DFT results

## oxygen vacancy in amorphous In–Ga–Zn–O (In:Ga:Zn = 2:1:3), mean over sites, Fermi level at the conduction band minimum, against ½O2
HISS results
remark: a learned potential made the glass; not checked against measurements; some of its traps are shallow in r2SCAN, and may ionise in a larger cell
E_form, charge state 0: 3.86 eV

## an interstitial N2 molecule in amorphous In-Ga-Zn oxide (In:Ga:Zn = 4:1:1), at a site beside a void where it rests at charge 0 as an N2 molecule, with N bonded to Zn at 2.42 Å, and N bonded to no metal, Fermi level at the conduction band minimum, against N2 gas
HSE06 (relaxed in HSE06) results
remark: a learned potential made the glass; not checked against measurements; without dispersion; one site in one model
E_form, charge state 0: 1.27 eV

## MoH(CO)3 adsorbed on the Mo(110) surface
optB88-vdW//rev-vdW-DF2 results
remark: the same calculation in rev-vdW-DF2 missed its lab check
E_f (vs. Mo(s), CH4(g), H2O(g), H2(g)): 2.12 eV

## an O vacancy near the interface of amorphous Al2O3 on amorphous InGaZn4O7, 1.9 Å into the amorphous Al2O3 from interface 1, at a site bonded to 4 Al, Fermi level at the VBM of amorphous InGaZn4O7, against O2 molecules
HISS results
remark: one site in one model; not converged with the cell's size; a lower structure may be missing; not checked against measurements
E_form(q = +2): -2.91 eV

## Rh(CH2CHCH2)(CH2CHCH) adsorbed on RhSi(011) (MnP type, b < a < c setting) with Si termination
r2SCAN+rVV10//rev-vdW-DF2 results
remark: the same calculation in rev-vdW-DF2 missed its lab check; some starts fell apart, so it may be short-lived
formation energy relative to Rh(s), CH4(g) and H2(g): 5.41 eV

## SiN on Al/Co-terminated CoAl(110)
optB88-vdW//rev-vdW-DF2 results
remark: the same calculation in rev-vdW-DF2 missed its lab check
formation energy relative to NH3(g), SiH4(g) and H2(g): -0.55 eV

## V_N near the Si3N4/Al0.25Ga0.75N interface on the polar faces of Al0.25Ga0.75N, 3.3 Å into the Al0.25Ga0.75N from interface 2, the N face, (000-1), of Al0.25Ga0.75N against Si3N4, at a site bonded to 1 Al + 3 Ga, Fermi level at the VBM of Al0.25Ga0.75N, against N2 molecules
HSE results
remark: one site in one model; not checked against measurements
E_form(q = +2): 0.14 eV
E_form(q = +1): 0.97 eV
E_form(q = 0): 4.22 eV
E_form(q = -1): 6.77 eV

## AlHCp adsorbed on Al-terminated RuAl(100)
RPBE//rev-vdW-DF2 results
remark: the same calculation in rev-vdW-DF2 missed its lab check
formation energy relative to Al(s), CH4(g) and H2(g): 6.39 eV

## SiH2N(CH3)2 on the Si-terminated (111) surface of NiSi2
rev-vdW-DF2 results
remark: this method missed its lab check
formation energy referenced to gas-phase CH4, NH3, SiH4 and H2: 0.53 eV

## CNC(CH2)NC adsorbed on the Co(0001) surface
optB88-vdW//rev-vdW-DF2 results
remark: the same calculation in rev-vdW-DF2 missed its lab check
formation energy relative to CH4(g), NH3(g) and H2(g): 6.26 eV

## Al(N(CH3)2)(C2H5) adspecies on (110)-oriented, aluminum-terminated gamma TiAl
rev-vdW-DF2 results
remark: this method missed its lab check
E_f (vs. Al(s), CH4(g), NH3(g), H2(g)): 1.15 eV

## atomic O adsorbed on Si-terminated tetragonal MoSi2(112) precovered with 14.5 O per nm², 1.24 nm² cell
optB88-vdW//rev-vdW-DF2 results
remark: the same calculation in rev-vdW-DF2 missed its lab check on clean surfaces; the surface itself rearranges; the layer has a lower arrangement that the search missed; may include a further rebuilding of the surface
E_f (vs. H2O(g), H2(g)): -0.98 eV
shift in adsorption energy vs. the clean surface (positive if weaker): 0.04 eV